r2SCAN on r2SCAN+rVV10 geometries predicts that HfS2 (P-3m1) with V on 4.17% of the Hf sites (6.2×10²⁰ cm⁻³) (bulk layered crystal, periodic array of neutral dopants, at the undoped r2SCAN+rVV10 lattice, no spin-orbit coupling) (remark: not checked against measurements) has a calculated mean energy of the second-lowest majority-spin impurity band in the gap above the valence band edge of 0.64 eV, a calculated E$_{min}$ − E$_{VBM}$ of the second-lowest majority-spin impurity band in the gap of 0.60 eV, a calculated E$_{top}$ − E$_{VBM}$ of the second-lowest majority-spin impurity band in the gap of 0.66 eV, an occupation of the second-lowest majority-spin in-gap impurity band of 0.0 %, a V weight of the second-lowest majority-spin in-gap impurity band of 78 % and a neighbor-atom character around V of the second-lowest in-gap impurity band in the majority-spin channel of 10 %.